Computed values

GGA-PBEsol run on rhombohedral Hf3N4 in R-3m finished: energy relative to the I-43d structure = 51.63 meV/atom